Simulation summary

formula  symmetry  case  theory  remark  result
HfTiN2  P4/mmm, no. 123  -  DFT (r2SCAN)  -  percent expansion of the a axis for 1% volume expansion 0.34; percent c-axis strain at 1% volumetric strain 0.33
BaSbSe2F  P-1, no. 2  valence-band holes  r2SCAN with spin–orbit coupling  The undoped crystal's own electrons and holes change the coefficient by 10 μV/K or more up to 10¹⁸ per cm³ at 900 K, and the second set's often at heavier doping and lower temperature too. Those values hang on the gap, and on giving electrons and holes the same relaxation time. r2SCAN usually makes a gap too narrow. HSE06 gives these bands a gap of 1.78 eV  thermopower at 600 K for a doping level of 1e+18 cm⁻³ 744 uV/K; thermopower at 600 K for a doping level of 1e+19 cm⁻³ 546 uV/K; thermopower at 600 K for a doping level of 1e+20 cm⁻³ 348 uV/K; thermopower at 600 K for a doping level of 1e+21 cm⁻³ 150 uV/K
GeRuS  Pmn21, no. 31  -  DFT (r2SCAN)  signs depend on the cell's orientation  piezoelectric stress constant (e15) 0.16 C/m²; piezoelectric stress constant (e24) 0.48 C/m²; piezoelectric stress constant (e31) 0.42 C/m²; piezoelectric stress constant (e32) 0.51 C/m²; piezoelectric stress constant (e33) 0.86 C/m²
Y2Be2FeSi2O10  P21/c  at 600 K  r2SCAN+U  -  cubic anharmonic force as a percentage of the harmonic force at classical thermal displacements 18; four-phonon scattering as a percentage of all scattering of heat-carrying phonons 10; percent of lattice heat conduction due to interband phonon tunneling 26
LaScTeO6  P-31c, no. 163  -  DFT (r2SCAN)  -  highest phonon frequency ω_max 726 cm^-1; highest LO phonon frequency at Γ 726 cm^-1; DOS-weighted average phonon frequency ωav 365 cm^-1; ΘD from the first moment of the phonon DOS 700 K; largest gap in the phonon spectrum 32 cm^-1; vibrational zero-point energy 67.9 meV per atom
AgTiVO5  C2/c, no. 15  electron carriers  r2SCAN with spin–orbit coupling  -  highest power factor normalised by the relaxation time at room temperature with a Seebeck coefficient of magnitude no less than 100 microvolts per K 7.8 ×10¹⁰ W/(m K² s)
(NH4)2SrFe(CN)6  P21/c, no. 14  -  r2SCAN+rVV10 and r2SCAN  -  hole Fröhlich coupling constant 12.1; average ħω_LO 37 meV
zeta-Mn2N  Pbcn, no. 60  -  DFT (r2SCAN)  -  volume 11.1 A^3/atom
Cs2Sn3Sb2S10  P21/c, no. 14  -  r2SCAN+rVV10  -  mean force-constant self-term for Cs 30 N/m; mean force-constant self-term for Sn 201 N/m; mean force-constant self-term for Sb 157 N/m; mean force-constant self-term for S 114 N/m
2H-CuGaO2  -  valence-band holes  HSE06 with spin–orbit coupling  -  thermopower at 600 K for a doping level of 1e+18 cm⁻³ 866 uV/K; thermopower at 600 K for a doping level of 1e+19 cm⁻³ 668 uV/K; thermopower at 600 K for a doping level of 1e+20 cm⁻³ 469 uV/K; thermopower at 600 K for a doping level of 1e+21 cm⁻³ 268 uV/K
Ca2ZnSbP  P21/m, no. 11  -  r2SCAN+rVV10 and r2SCAN  -  electron Fröhlich parameter αe 0.828; binding energy of the electron polaron 24 meV; m*_pol (electron) 0.78 m₀; hole Fröhlich coupling constant 0.556; binding energy of the hole polaron 16 meV; hole-polaron mass m_pol 0.24 m₀
Ga8SbAs7  F-43m  -  DFT (r2SCAN)  -  one-dimensional rms displacement of Ga atoms at 0 K 0.043 angstrom; one-dimensional rms displacement of Sb atoms at 0 K 0.037 angstrom; one-dimensional rms displacement of As atoms at 0 K 0.040 angstrom
CaMn3O(PO4)3  P21/m, no. 11  temperature: 600 K  r2SCAN+U  -  cubic anharmonic force as a percentage of the harmonic force at classical thermal displacements 19; four-phonon scattering as a percentage of all scattering of heat-carrying phonons 26; percent of lattice heat conduction due to interband phonon tunneling 60
AgF2  Pbcn, no. 60  -  r2SCAN+rVV10  -  one-dimensional rms displacement of Ag atoms at 0 K 0.041 angstrom; one-dimensional rms displacement of F atoms at 0 K 0.068 angstrom
Na2AgAs  Cmcm  -  DFT (r2SCAN)  -  maximum polar LO phonon wavenumber 255 cm^-1
Sr3MgSi2O8  C2/c, no. 15  temperature: 600 K  DFT (r2SCAN)  -  cubic anharmonic force as a percentage of the harmonic force at classical thermal displacements 20; four-phonon scattering as a percentage of all scattering of heat-carrying phonons 26; percent of lattice heat conduction due to interband phonon tunneling 54